DFT results

At the TASK on r2SCAN geometries level, AlAs (F-43m) at a substitutional Sn doping level of 6.8×10²⁰ cm⁻³ (Al-site dopant fraction x = 3.12%) (periodic array of neutral dopants, at the undoped r2SCAN lattice, no spin-orbit coupling) (remark: not checked against measurements; dopant states pin the Fermi level, so the carrier count is an estimate) shows a percentage contribution of tin to the conduction band minimum (CBM) of 4.9 % and a conduction band edge spin splitting (minority minus majority) of 0.031 eV.